Calculated properties

* hexagonal Ni3Mn (space group No. 194), Co on the Mn site, 1-in-6 replacement: DFT-PBEsol density of states within about 0.4 eV of the Fermi level 1.189 states/eV per atom, spin polarisation near the Fermi level -3.60 %, net spin moment of the cell 27.95 μB, largest spin moment on one atom 3.116 μB
* rhenium ditelluride, (001)-oriented film, thickness of about 13 Å, with substitution of the outermost Te by S: DFT-PBEsol mean distance to the nearest neighbour 2.503 Å, height between the outermost atoms 10.65 Å, distance from a replaced site to the nearest atom of the rest of the film 2.275 Å
* hexagonal PtBaTe(11-20) slab (space group No. 194), 9.2 Å thin film: SevenNet-l3i5 (machine-learned potential) surface energy 0.42 J/m2
* tetragonal PtV8(101) slab (space group No. 139), 11.4 Å thin film: DFT-HSE06 theoretical band gap 0.00 eV
* orthorhombic Al4VO7 (space group No. 63): DFT-HSE06 theoretical widest gap near the Fermi level 2.936 eV, theoretical gap between filled and empty levels 2.325 eV, largest spin moment on one atom 2.433 μB
* orthorhombic IrNb2HfO8 (space group No. 65): BLYP density of states within about 0.4 eV of the Fermi level 0.145 states/eV per atom
* triclinic Bi3In3Te2Se4 (space group No. 1): DFT-r2SCAN longitudinal speed of sound in a polycrystal 2.232 km/s, transverse speed of sound in a polycrystal 1.158 km/s, elastic Debye temperature 121.0 K
* trigonal CoFe2(10-10) slab (space group No. 164), 3.4 Å thin film: DFT-PBEsol surface energy 2.94 J/m2
* BaYPt2 (space group P4/mmm), (110) surface, 7.5 Å film: DFT-r2SCAN surface energy 0.80 J/m2
* monoclinic Sr6S5Se (space group No. 12), Ba on the Sr site (site 1 of 2), 1-in-24 replacement: DFT-r2SCAN lattice constant a 7.472 Å, lattice constant b 12.94 Å, lattice constant c 7.471 Å, mean distance from the doped site to its 6 nearest neighbours 3.129 Å, change in volume per atom 0.882 %
* tetragonal Rh3Ti2 (space group No. 139): DFT-r2SCAN lattice constant a 3.115 Å, lattice constant c 15.12 Å, density 9.161 g/cm³, mean distance to the nearest neighbour 2.560 Å, shortest distance between two atoms 2.517 Å
* La3Ga4 (space group Immm): r2SCAN+SOC density of states within about 0.4 eV of the Fermi level 0.720 states/eV per atom
* D024 TiPt3 (space group P63/mmc), Sb substituting for Pt (site 1 of 2), 1 in 24: DFT (LDA) density of states within about 0.4 eV of the Fermi level 0.660 states/eV per atom
* Sc5Sn2Sb (space group I4/mcm), neutral Sb-on-Sn antisite, 32-atom cell, from the pure elements: DFT-PBEsol formation energy -0.47 eV
* tetragonal CoIr4Ru4 (space group No. 139), neutral Ir vacancy, cell size N_atoms = 27: DFT-r2SCAN mean outward shift of the defect site's first shell of neighbours 0.004 Å, largest shift of a host atom 0.058 Å
* tetragonal ordered In0.4Ga0.2Al0.4Sb (space group No. 119): DFT-PBEsol volume 31.2 Å³/atom
* monoclinic Zr2Y3CaN6 (space group No. 12), neutral N vacancy (next to 1 Ca, 3 Y and 2 Zr), cell size N_atoms = 36: DFT-r2SCAN mean outward shift of the defect site's first shell of neighbours 0.084 Å, largest shift of a host atom 0.146 Å
* LaAlTaNbO8 (space group P2): DFT-HSE06 (remark: doubtful) hole mass (harmonic mean over directions) 1.230 m_e
* rhombohedral CdPbSTe(11-20) slab (space group No. 160), 6.3 Å thin film: DFT-r2SCAN ionization potential 5.24 eV
* monoclinic CoSc2SiGe (space group No. 12), Hf on the Sc site (6-fold site), 1-in-12 replacement: rev-vdW-DF2 density of states within about 0.4 eV of the Fermi level 0.659 states/eV per atom
* CoRuPt2Ni6Al6 (space group Imm2): rSCAN density of states within about 0.4 eV of the Fermi level 0.595 states/eV per atom
* monoclinic Al5In2P2As5 (space group No. 8), Hg on the In site (next to 4 As), 1-in-6 replacement: DFT-HSE06 (remark: doubtful: it includes the strain energy of another functional's geometry) substitution energy 1.63 eV
* trigonal CuCo (space group No. 156): LDA+SOC density of states within about 0.4 eV of the Fermi level 0.816 states/eV per atom, largest spin moment on one atom 1.585 μB, largest orbital moment on one atom, in size 0.075 μB
* tetragonal CdZr (space group No. 129): v2-sregTM density of states within about 0.2 eV of the Fermi level 0.727 states/eV per atom, mean Fermi velocity 3.856 10⁵ m/s